DFT results

r²SCAN+rVV10 gives Pb₂S₂SeSn₂Te [#38] (remark: doubtful: the cell and its end members may not have kept one structure) an energy of mixing from Pb2Sn2S3Te and Pb2Sn2Se3Te in the Amm2 structure of 3.932 meV/atom. r²SCAN+rVV10 predicts that Pb2Sn2Se2STe [Amm2] (remark: doubtful: the cell and its end members may not have kept one structure) has an energy of mixing from Pb2Sn2S3Te and Pb2Sn2Se3Te in the Amm2 structure of 6.091 meV/atom.